CePdGa6 (space group P4/mmm), Ge substituting for Ga (next to 5 Ga), 1 of 24 replaced / PET-OMat-S (machine-learned potential) / substitutional energy 0.17 eV
Ti2Nb (space group I4/mmm), (001) slab, 8.7 Å slab / PBEsol / electron work function 3.42 eV